crystal; symmetry; functional; mean distance from the Ca site to its first shell of neighbours [Å]
CaLaCuAsP; Cm; DFT-PBEsol; 2.962